Calculated properties

Formula & Case & Theory & Remark & Areal density of Ti(film)–La(electrode) contacts [per nm²] & Minimum d(Ti–La) across the interface (film Ti, electrode La) [angstrom] & Mean contact distance d(Ti_film–La_electrode) [angstrom] & Areal density of Ba(film)–La(electrode) contacts [per nm²] & Minimum d(Ba–La) across the interface (film Ba, electrode La) [angstrom] & Mean contact distance d(Ba_film–La_electrode) [angstrom] \\
\hline
shorted LaNiO$_{3}$(001)/BaTiO$_{3}$(001)/LaNiO$_{3}$(001) MFM stack (tetragonal P4mm ferroelectric, LaO electrode termination) & 17 cation planes thick, ending in TiO2, cubic perovskite LaNiO3 strained to fit the film, abrupt single-domain model, at the interface that the polarization points toward & r2SCAN+rVV10 & not checked against measurements & 25.4 & 3.49 & 3.49 & 6.4 & 4.11 & 4.11 \\